DFT results

## gaseous Fe(CO)4(NCMe), name: (acetonitrile)tetracarbonyliron
ωB97X-D3(BJ) results
E_ZPE: 2.229 eV

## low-density amorphous InGaZnO4 (5.24 g/cm³), H on metal at an O vacancy holding two H (charge +2)
DFT (r2SCAN) results
remark: such values missed their lab check, which had only other elements; a learned potential made the glass; some sites include a lasting rearrangement of the glass
average absolute value of C_Q(²H) across 8 sites: 0.068 MHz
²H nuclear quadrupole coupling constant C_Q (absolute value, minimum over 8 sites): 0.050 MHz
²H C_Q magnitude (max. of 8 sites): 0.078 MHz
²H NQCC (C_Q) magnitude scatter (1σ, N = 8 sites): 0.010 MHz

## (101) surface of α-cristobalite SiO2 with 4.9 Q³ silanols/nm², band of the skeletal bend at C bonded to three C and N (mixed with the skeletal bend at Mo bonded to three N and O; rock of CH3 bonded to C; the 2nd highest in wavenumber of 3 such; one mode per cell) at the reacting site after the step O-H* + Mo(NtBu)2(NMe2)2 → O-Mo(NtBu)2(NMe2)* + HNMe2, lateral cell size 1.6 nm²
DFT (PBEsol) results
remark: such values missed their lab check in r2SCAN+rVV10; the product may have lower forms
harmonic normal-mode frequency: 448 cm-1

## dissociation step *SiH3CH3 → *CH3 + *SiH3 on the (111) facet of NiSi terminated by both Ni and Si
r2SCAN+rVV10//rev-vdW-DF2 results
remark: not checked against measurements
ΔE_rxn (species adsorbed separately): -1.39 eV

## *RuF5 + *AlCl2 → *RuF4 + *AlCl2F on Al-terminated RuAl(100)
RPBE//rev-vdW-DF2 results
remark: this method puts whole depositions too far uphill
ΔE_rxn (species adsorbed separately): -2.48 eV

## reaction AlH3(C2H4)(g) + e⁻ → AlH3⁻(g) + C2H4(g)
B2GP-PLYP-D3(BJ)//ωB97X-D3(BJ) results
remark: not checked against measurements
thermochemical threshold E_th(0 K): 0.13 eV

## gas-phase reaction RuO4 + SiF(OSiH3)3 → RuO3(OSi(OSiH3)3)F, second reactant: a molecular model of a fluoride; surface modeled: silica
transition-state theory with Eckart tunneling on ωB97M-V//ωB97X-D3(BJ) results
remark: not checked against measurements; a lower saddle may exist
base-10 logarithm of the limiting high-pressure rate constant k_∞ in cm³ molecule⁻¹ s⁻¹ at 100 °C: -34.2
base-10 logarithm of the limiting high-pressure rate constant k_∞ in cm³ molecule⁻¹ s⁻¹ at 200 °C: -30.1
base-10 logarithm of the limiting high-pressure rate constant k_∞ in cm³ molecule⁻¹ s⁻¹ at 300 °C: -27.4
base-10 logarithm of the limiting high-pressure rate constant k_∞ in cm³ molecule⁻¹ s⁻¹ at 400 °C: -25.5

## near-interface V_N in a pseudomorphic Al0.25Ga0.75N/GaN(0001) heterostructure, 4.2 Å inside GaN from its Ga-polar (0001) interface with Al0.25Ga0.75N (interface 1), bonded to 4 Ga
HISS results
remark: one site in one model; the same calculation in HSE06 missed its lab check
effective Hubbard correlation energy U of the defect at charge +2: -0.07 eV
effective Hubbard correlation energy U of the defect at charge +1: 2.75 eV
effective Hubbard correlation energy U of the defect at charge 0: 0.05 eV

## trigonal Pd2Al3 in P-3m1, #164, D513 structure, in tension along [0001], other stresses relaxed
RPBE results
remark: the same calculation in r2SCAN missed its lab check
ideal tensile strength (first maximum of the true stress): 13.2 GPa

## CF3 adsorbate on the clean (110) surface of tungsten, non-dissociative adsorption, θ = 0.88 nm⁻²
rev-vdW-DF2 results
remark: at best metastable, as a reacted form is lower in r2SCAN+rVV10
shortest adsorbate–surface C–W distance: 2.22 angstrom

## a-InGaO (In:Ga = 3:1), O atom (bonded to 3 In and 1 Ga at 1.82 to 2.41 Å), melt-quench model no. 3, without defects
DFT (r2SCAN) results
remark: such values missed their lab check; a learned potential made the glass
C_Q (e²qQ/h) of ¹⁷O: -2.83 MHz
η_Q: 0.16

## a-GaZnO (Ga:Zn = 1:5), Ga atom (neighbours O at 1.81, 1.85 and 1.91 Å; nearest metal Zn at 2.76 Å; 1.59 Å from the defect) with the most spin in its sphere at an O vacancy (charge +1; the missing O was bonded to 2 Ga and 1 Zn; nearest metals Ga at 1.6 Å, Zn at 1.8 Å, Ga at 2.1 Å, Zn at 3.4 Å and Zn at 3.4 Å)
LAK on r2SCAN geometries results
remark: not checked against measurements; a learned potential made the glass; the isotropic part lacks core polarization; this form is never the stable one in HSE06
⁶⁹Ga Fermi-contact hyperfine constant: 1719 MHz
principal value of A(⁶⁹Ga) with the smallest magnitude: 1643 MHz
intermediate-magnitude ⁶⁹Ga A-tensor principal component: 1645 MHz
⁶⁹Ga hyperfine coupling A_zz (largest-magnitude principal value): 1870 MHz

## a-InZnO (In:Zn = 1:5), O atom (bonded to 4 Zn; 3.07 Å from the defect) at an O vacancy holding two H (charge 0; as two H on metals; the missing O was bonded to 1 In and 3 Zn; nearest metals Zn at 2.0 Å, Zn at 2.1 Å, In at 2.4 Å, Zn at 2.6 Å and Zn at 2.6 Å)
DFT (r2SCAN) results
remark: such values missed their lab check; a learned potential made the glass
C_Q (e²qQ/h) of ¹⁷O: 3.45 MHz
η_Q: 0.47

## a-InZnO (In:Zn = 2:1), 48 In atoms, melt-quench model no. 2, without defects
DFT (r2SCAN) results
remark: such values missed their lab check, which had only other elements; a learned potential made the glass
mean absolute ¹¹⁵In quadrupolar coupling constant C_Q over all sites: 189 MHz
⟨abs(C_Q)⟩ of ¹¹⁵In over the 20 sites with 5 In–O bonds each: 186 MHz
⟨abs(C_Q)⟩ of ¹¹⁵In over the 27 sites with 6 In–O bonds each: 191 MHz

## F-covered Si(110) with one adatom bound to each topmost Si, etch step (*Si)(*SiF)SiF2 + H(g) → (*Si)SiHF2 + *SiF• (H• breaking the Si-Si chain bond; once the site has reacted with 1 F2), periodic slab with a lateral area of 1.25 nm²
RPBE//r2SCAN+rVV10 results
remark: not checked against measurements
ΔE (separated reactants → product): -1.00 eV

## the reaction CH3CH(CH2)CH3* → CH3C(CH2)CH3* + H* on Al-terminated Al3Ta(110)
r2SCAN+rVV10//rev-vdW-DF2 results
remark: not checked against measurements
ΔE_rxn (species adsorbed separately): 0.74 eV